Compound & System & Functional & Remark & q_Ga (IAO, ground state) [e] \\
\hline
epitaxial Al$_{0.25}$Ga$_{0.75}$N on GaN(0001) with no misfit strain relaxation & Ga atom (bonded to 4 N at 1.95 to 1.96 Å; 3.4 Å from the defect's centre; 4.2 Å into the Al0.25Ga0.75N from the interface at the Ga face (0001) of GaN) at interstitial H (charge +1; 5.4 Å into the Al0.25Ga0.75N from the interface at the Ga face (0001) of GaN) in a stack & HSE & one small model of the interface; the alloy is an ordered stand-in & 0.86 \\
Al2O3 on In0.5Ga0.5As(110) & Ga atom (bonded to 1 H at 1.59 Å and 3 As at 2.43 to 2.50 Å; 1.2 Å into the In0.5Ga0.5As from the interface) in a stack & HSE & one small model of the interface; the alloy is an ordered stand-in & 0.06 \\
non-crystalline Al$_2$O$_3$ on the ($\bar{2}$01) plane of beta-phase Ga$_2$O$_3$ & Ga atom (bonded to 6 O at 1.91 to 2.22 Å; 0.1 Å into the β-Ga2O3 from the interface) in a stack & HSE & one small model of the interface; the glass has partly ordered & 1.13 \\
Si$_3$N$_4$/GaN structure with polar interfaces & Ga atom (bonded to 4 N at 1.94 to 1.95 Å; 5.9 Å into the GaN from the interface at the Ga face (0001) of GaN) in a stack & HSE & one small model of the interface & 0.85 \\